Simulation summary

When Pd2NdO4 in I41/a, No. 88 is calculated with r²SCAN, the interband imaginary permittivity ε″ at 3 eV is 5.4 and the interband imaginary permittivity ε″ at 5 eV is 3.8.